Computed values

vdW-DF gives a neutral vacancy on the Ge sublattice in SnGeSiN4 (space group P2_1/m) (28-atom cell, μi = μi(pure element)) (remark: doubtful: it includes the strain energy of another functional's geometry) an E_f of 7.34 eV.

PBE predicts that a neutral vacancy on the Mo sublattice in MoAl2 (space group P4/mmm) (supercell of 36 atoms, under aluminum-rich conditions) has an E_f of 1.72 eV.

PET-MAD-S 1.6 (machine-learned potential) gives a neutral Mg-on-Sn antisite (6-fold site) in Mg2Sn2As3 (space group R3m) (28-atom cell, μi = μi(pure element)) an E_f of -1.25 eV.

SevenNet-0 (machine-learned potential) gives a neutral Mg-on-Zn antisite in MgZn3O4 (space group Pm-3m) (32-atom cell, μi = μi(pure element)) an E_f of -2.77 eV.

PBE+D3(BJ) gives a neutral vacancy on the N sublattice in In2CN (space group R-3m) (28-atom cell, μi = μi(pure element)) (remark: doubtful: it includes the strain energy of another functional's geometry) an E_f of -0.40 eV.

LDA gives a neutral vacancy on the Zn sublattice (next to 3 Se and 1 Te) in Zn2SeTe (space group R3m) (28-atom cell, μi = μi(pure element)) (remark: doubtful: it includes the strain energy of another functional's geometry) an E_f of 2.62 eV.

PBEsol predicts that a neutral vacancy on the Y sublattice in YMnCo (space group Imma) (36-atom cell, μi = μi(pure element)) has an E_f of 2.05 eV.

PBEsol predicts that a neutral vacancy on the S sublattice (site 3 of 5) in WMo3S5Se3 (space group Pm) (24-atom cell, μi = μi(pure element)) (remark: doubtful: it includes the strain energy of another functional's geometry) has an E_f of 3.41 eV.

PBE+D4 predicts that a neutral In-on-Au antisite in RbAu4In2 (space group I4/mcm) (28-atom cell, μi = μi(pure element)) (remark: doubtful: it includes the strain energy of another functional's geometry) has an E_f of 0.09 eV.

PBEsol predicts that a neutral vacancy on the Te sublattice (site 3 of 4) in Zn3STe2 (space group P3m1) (36-atom cell, μi = μi(pure element)) has an E_f of 2.75 eV.

r2SCAN gives a neutral S vacancy (site 2 of 2) in a sheet of Al4TeSeS2 (32-atom cell, from the pure elements) an E_f of 3.48 eV.

SevenNet-0+D3(BJ) (machine-learned potential) gives a neutral Se vacancy (next to 4 Cd) in Cd3Hg2S3Se2 (space group R3m) (40-atom cell, from the pure elements) an E_f of 2.49 eV.

r2SCAN gives a neutral vacancy on the Ta sublattice in TaIrCo2 (space group P4/mmm) (32-atom cell, μi = μi(pure element)) (remark: doubtful: it includes the strain energy of another functional's geometry) an E_f of 4.70 eV.

PET-OMat-S (machine-learned potential) predicts that a neutral In-on-P antisite (site 5 of 6) in In2Ga3AlP6 (space group P3m1) (36-atom cell, μi = μi(pure element)) has an E_f of 3.39 eV.

LDA predicts that a neutral vacancy on the Sr sublattice in Sr4SiIBr3 (space group P-43m) (36-atom cell, μi = μi(pure element)) has an E_f of 1.65 eV.

LDA predicts that neutral interstitial B in C15 ZrZn2 (supercell of 24 atoms, under zirconium-rich conditions) (remark: doubtful: it includes the strain energy of another functional's geometry) has an E_f of 0.92 eV.